First-principles data

According to BLYP, the (010) surface of M'-TaYO4 (P2/c) (d_slab = 5.4 Å) has an electron affinity of 2.60 eV.
According to r2SCAN+D4, a sheet of InSe has an electron affinity of 4.09 eV.